DFT results

According to r2SCAN, K2MnI6 (Fm-3m) has an E_f of -1.1 eV/atom.
According to HSE06, MgCs2Br2Cl2 (No. 139) has an E_f of -2.0 eV/atom.